{"compound": "sodium lanthanum oxide (NaLaO2)", "space_group": "I4_1/amd", "system": "(110)-oriented surface, thickness t = 10.2 Å", "method": "GGA-PBE", "theoretical smallest direct gap [eV]": 1.924}